1. Sn5S3Te2 (space group I4/mmm): DFT (LDA) volume per atom 26.1 Å³/atom